Crystal, experiment, Method, a [Å], Crystallographic density D_x [g/cm3], Mean NN distance [Å], Shortest interatomic distance d_min [Å]
cuprite-type silver oxide, "a = 4.72 Å (cuprite), density = 7.1 g/cm³ (293 to 298 K)", DFT (PBEsol), 4.704, 7.396, 2.037, 2.037